DFT results

At the transition-state theory on optB88-vdW//r2SCAN+rVV10 level, dichlorobis(cyclopentadienyl)hafnium adsorbed on a full inhibitor layer of bis(dimethylamino)dimethylsilane (bound by SiMe2(NMe2)2 + H* → SiC4H12N* + C2H7N; 2.1 per nm²) on amorphous SiO2 with 4.1 OH/nm² (1.45 nm² periodic slab, gas held at 10 Pa) (remark: not checked against measurements; one patch of a glass that a learned potential made; the slab has a lower form; with estimated vibrations) shows a log10 of the equilibrium fractional coverage by the intact molecule at 250 °C, ignoring reactions of -3.5. According to transition-state theory on ωB97M-V//r2SCAN+rVV10, butanethiol adsorbed on H/Si(110) (1 H on each first-layer Si) (1.25 nm² periodic slab, gas held at 10 Pa) (remark: not checked against measurements) has a log10 of the equilibrium fractional coverage by the intact molecule at 250 °C, ignoring reactions of -8.7. At the transition-state theory on rev-vdW-DF2//r2SCAN+rVV10 level, MoO2Cl2 adsorbed on a full inhibitor layer of pivalic acid (bound by tBuCOOH + NH2* → C5H9O2* + NH3; 3.4 per nm²) on a-Si3N4 with an areal density of 4.3 per nm² for NH2 and 4.3 per nm² for NH (1.16 nm² periodic slab, gas held at 10 Pa) (remark: not checked against measurements; one patch of a glass that a learned potential made; the slab has a lower form; with estimated vibrations) shows a log10 of the equilibrium fractional coverage by the intact molecule at 400 °C, ignoring reactions of -11.3. According to transition-state theory on optB88-vdW//r2SCAN+rVV10, bis(cyclopentadienyl)dimethylhafnium adsorbed on a full inhibitor layer of bis(dimethylamino)dimethylsilane (bound by SiMe2(NMe2)2 → SiC4H12N* + C2H6N*; 1.3 per nm²) on bare W(110) (1.48 nm² cell, gas at 10 Pa) (remark: not checked against measurements; with estimated vibrations) has a log10 of the equilibrium fractional coverage by the intact molecule at 250 °C, ignoring reactions of -6.2. According to transition-state theory on rev-vdW-DF2//r2SCAN+rVV10, MoO2Cl2 adsorbed on a full inhibitor layer of butanoic acid (bound by nPrCOOH → C4H7O* + O* + ½ H2; 3.9 per nm²), less one molecule per cell, on clean Mo(110) (1.54 nm² periodic slab, gas held at 10 Pa) (remark: not checked against measurements; with estimated vibrations) has a log10 of the equilibrium fractional coverage by the intact molecule at 400 °C, ignoring reactions of 0.0. At the transition-state theory on HSE06-D3(BJ)//r2SCAN+rVV10 level, tetrakis(dimethylamido)hafnium adsorbed on a full inhibitor layer of (dimethylamino)trimethylsilane (bound by SiMe3(NMe2) + H* → SiC3H9* + C2H7N; 3.4 per nm²) on amorphous TiO2 with 4.1 OH/nm² (1.46 nm² periodic slab, gas held at 10 Pa) (remark: not checked against measurements; one patch of a glass that a learned potential made; with estimated vibrations) shows a log10 of the equilibrium fractional coverage by the intact molecule at 250 °C, ignoring reactions of -9.2. According to transition-state theory on optB88-vdW//r2SCAN+rVV10, tetrakis(dimethylamido)hafnium adsorbed on a full inhibitor layer of butylphosphonic acid (bound by BuPO3H2 → PC4H10O3* + ½ H2; 5.4 per nm²), less one molecule per cell, on clean Cu(111) (1.48 nm² periodic slab, gas held at 10 Pa) (remark: not checked against measurements; the reference layer relaxed to a lower form; with estimated vibrations) has a log10 of the equilibrium fractional coverage by the intact molecule at 250 °C, ignoring reactions of -8.9. At the transition-state theory on optB88-vdW//r2SCAN+rVV10 level, H2O adsorbed on a full inhibitor layer of bis(dimethylamino)dimethylsilane (bound by SiMe2(NMe2)2 + H* → SiC4H12N* + C2H7N; 2.3 per nm²) on hydroxylated (-111) surface of monoclinic ZrO2, with 4.5 bridging OH groups per nm² (1.33 nm² periodic slab, gas held at 10 Pa) (remark: r2SCAN+rVV10 missed its lab check on layers' densities and losses) shows a log10 of the equilibrium fractional coverage by the intact molecule at 250 °C, ignoring reactions of -3.6. According to transition-state theory on rev-vdW-DF2//r2SCAN+rVV10, bis(ethylcyclopentadienyl)ruthenium adsorbed on a full inhibitor layer of trimethoxy(propyl)silane (bound by Si(nPr)(OMe)3 → SiC5H13O2* + CH3O*; 1.7 per nm²), less one molecule per cell, on TiN (100), bare (1.78 nm² periodic slab, gas held at 10 Pa) (remark: not checked against measurements; its electronic state is in doubt; with estimated vibrations) has a log10 of the equilibrium fractional coverage by the intact molecule at 250 °C, ignoring reactions of -7.2. According to transition-state theory on rev-vdW-DF2//r2SCAN+rVV10, tricarbonyl(trimethylenemethane)ruthenium adsorbed on a full inhibitor layer of butanethiol (bound by BuSH → C4H9S* + H*; 5.1 per nm²) on pristine C54-TiSi2(001) (1.57 nm² periodic slab, gas held at 10 Pa) (remark: not checked against measurements; the slab has a lower form; with estimated vibrations) has a log10 of the equilibrium fractional coverage by the intact molecule at 250 °C, ignoring reactions of -11.3. According to transition-state theory on ωB97M-V//r2SCAN+rVV10, (cyclopentadienyl)tris(dimethylamido)hafnium adsorbed on a full inhibitor layer of butylphosphonic acid (bound by BuPO3H2 + OH* → PC4H10O3* + H2O; 3.3 per nm²) on amorphous HfO2 with 6.7 OH per nm² (1.19 nm² cell, gas at 10 Pa) (remark: not checked against measurements; one patch of a glass that a learned potential made; with estimated vibrations) has a log10 of the equilibrium fractional coverage by the intact molecule at 250 °C, ignoring reactions of -6.7. According to transition-state theory on rev-vdW-DF2//r2SCAN+rVV10, bis(ethylcyclopentadienyl)ruthenium adsorbed on a full inhibitor layer of butylphosphonic acid (bound by BuPO3H2 + OH* → PC4H10O3* + H2O; 1.4 per nm²), less one molecule per cell, on native oxide of tungsten, modeled as amorphous WO3 with 4.1 OH per nm² (1.46 nm² periodic slab, gas held at 10 Pa) (remark: not checked against measurements; one patch of a glass that a learned potential made; with estimated vibrations) has a log10 of the equilibrium fractional coverage by the intact molecule at 250 °C, ignoring reactions of -3.8. At the transition-state theory on r2SCAN+rVV10 level, bis(ethylcyclopentadienyl)ruthenium adsorbed on a full inhibitor layer of 1,2-ethanedithiol (bound by ethanedithiol → C2H5S2* + ½ H2; 3.2 per nm²) on clean Ru(0001) (1.57 nm² periodic slab, gas held at 10 Pa) (remark: not checked against measurements; with estimated vibrations) shows a log10 of the equilibrium fractional coverage by the intact molecule at 250 °C, ignoring reactions of -7.5. At the transition-state theory on r2SCAN+rVV10 level, HfCl4 adsorbed on a full inhibitor layer of aniline (bound by aniline → C6H6N* + ½ H2; 2.0 per nm²) on bare Co(0001) (1.47 nm² cell, gas at 10 Pa) (remark: not checked against measurements; the inhibitors move aside, over an unknown barrier; with estimated vibrations) shows a log10 of the equilibrium fractional coverage by the intact molecule at 250 °C, ignoring reactions of 0.0. At the transition-state theory on ωB97M-V//r2SCAN+rVV10 level, Mo(CO)6 adsorbed on a full inhibitor layer of butylphosphonic acid (bound by BuPO3H2 + OH* → PC4H10O3* + H2O; 5.4 per nm²), less one molecule per cell, on amorphous Al2O3 with 7.2 OH/nm² (1.11 nm² periodic slab, gas held at 10 Pa) (remark: not checked against measurements; one patch of a glass that a learned potential made; the reference layer relaxed to a lower form; the slab has a lower form; with estimated vibrations) shows a log10 of the equilibrium fractional coverage by the intact molecule at 250 °C, ignoring reactions of -6.5. At the transition-state theory on rev-vdW-DF2//r2SCAN+rVV10 level, tetrakis(dimethylamido)hafnium adsorbed on a full inhibitor layer of butanethiol (bound by BuSH + OH* → C4H9S* + H2O; 5.7 per nm²) on w-CoO(0001) with a bridging OH density of 5.7 × 10¹⁴ cm⁻² (Co native oxide model) (1.40 nm² periodic slab, gas held at 10 Pa) (remark: not checked against measurements; this method nearly closes the oxide's gap; with estimated vibrations) shows a log10 of the equilibrium fractional coverage by the intact molecule at 250 °C, ignoring reactions of -11.3.